DFT results

GaInPSb (R3m) ((0001) biaxial strain, ε = +1.5%) was studied in PBE+D3(BJ), where its strain-induced change in total energy equals 4.631 meV per atom and its mean biaxial stress (tension positive) equals 1.759 GPa.
Within DFT (PBE), LiNaI6O16 (P-4) (ε_biax = +1.6% in the (100) plane, all other strains zero) (remark: doubtful: the cell may not be fully relaxed) is found to have a strain-induced change in total energy of 1.139 meV per atom and a mean biaxial stress (tension positive) of 0.614 GPa.